Simulation summary

* Zr2VW3Si3 (Amm2): PBEsol ΔH_f -0.46 eV/atom